First-principles data

Compound & System & Functional & Remark & Integrated IR absorption intensity per cell, polarised along the surface normal [km/mol] \\
\hline
alpha-cristobalite SiO$_2$ (101) surface carrying 4.9 × 10¹⁴ single silanols/cm² & band of the antisymmetric C-H stretch of CH3 bonded to Ga (4 modes per cell) at the reacting site after the step Hf-O-H* + GaMe3 → Hf-O-GaMe2* + CH4 (earlier: HfCl4 binds at O-H and loses Cl as HCl, then H2O replaces the grafted group's Cl with OH, releasing HCl (three times)), 1.6 nm² surface cell & rev-vdW-DF2 & not checked against measurements; the product may have lower forms & 9.3 \\